First-principles data

When monoclinic copper magnesium indium telluride CuMgInTe3 [Cm] is calculated with r2SCAN, the lattice thermal conductivity in its best direction at 300 K by the Boltzmann equation in r2SCAN is 7.33 W/(m K). We ran HSE06 on hexagonal LiBC (lithium borocarbide) [P63/mmc] and found that its calculated least direct gap is 1.95 eV. When tetragonal Ba3SiO5 (tribarium silicate) [I4/mcm] (gap: HSE06, wavelength: 589, thickness: 500) is calculated with an independent-particle absorption spectrum (r²SCAN, shifted to HSE06's gap), the calculated height of the onset of absorption above the band gap is 0.51 eV, the refractive index at 589 nm is 1.87 and the birefringence at 589 nm is 0.009. When orthorhombic Mo-Pt compound MoPt3 [Pmmn] is calculated with r2SCAN, the density is 18.61 g/cm³, the energy above competing phases is 18 meV/atom, the cohesive energy is 5.95 eV/atom and the states at Fermi level is 0.71 per eV per atom. When CaMnTe2 [P-4m2] is calculated with r2SCAN, the net magnetic moment is 0.0 μB per atom. We ran Boltzmann equation in the hybrid HSE06 on MgGa2SnN4 [I-42m] and found that its share of the lattice thermal conductivity that is tunnelling between modes at 300 K by the Boltzmann equation in HSE06 is 0.21 %, its ratio of the best direction's lattice thermal conductivity to the worst's at 300 K by the Boltzmann equation in HSE06 is 1.04, its lattice thermal conductivity in its worst direction at 300 K by the Boltzmann equation in HSE06 is 69.64 W/(m K), its mean width of the phonons, as a share of their frequency, at 300 K by the Boltzmann equation in HSE06 is 0.40 %, its mean lattice thermal conductivity at 300 K by the Boltzmann equation in HSE06 is 70.65 W/(m K) and its mean lattice thermal conductivity in HSE06 at 300 K in grains of 20 nm is 8.45 W/(m K). We ran r2SCAN on the hexagonal vanadium germanide V5Ge3(10-10) surface [P63/mcm] and found that its surface energy is 2.0 J/m². We ran r2SCAN on cubic Na-Hg compound Na12Hg [Im-3] and found that its shear modulus is 3 GPa and its Young's modulus is 8 GPa. When Ag2Se [P212121] is calculated with r²SCAN+rVV10, the shear modulus is 15 GPa and the Young's modulus is 42 GPa. When orthorhombic barium calcium gallium oxide BaCaGa4O8 [Imm2] is calculated with PBEsol, with the gap widened to HSE06's, the electronic permittivity with the gap widened to HSE06's is 3.2 and the static permittivity with the gap widened to HSE06's is 13.4. We ran r2SCAN on trigonal magnesium beryllium arsenide MgBe2As2 [P-3m1] and found that its lattice thermal conductivity in its best direction at 300 K by the Boltzmann equation in r2SCAN is 13.38 W/(m K). We ran r2SCAN on monazite-type lanthanum vanadate and found that its formation energy is -3.3 eV per atom. When orthorhombic LaP3O9 (lanthanum metaphosphate) [C2221] is calculated with HSE06, the calculated least direct gap is 7.53 eV, the density is 3.40 g/cm³ and the energy above competing phases is -14 meV/atom. When LaP3O9 (amorphous) is measured, the density is 3.26 g/cm³ (melt-quenched glass). When triclinic barium tungsten nitride Ba5W2N7 [P-1] is calculated with r2SCAN, the calculated band gap is 1.2 eV. We ran r2SCAN on monoclinic scandium tantalum carbide Sc2TaC2 [C2/c] and found that its net magnetic moment is 0.0 μB per atom. We ran r2SCAN on the (100) surface of Nb6RhPd [P4/mmm] and found that its surface energy is 2.2 J/m².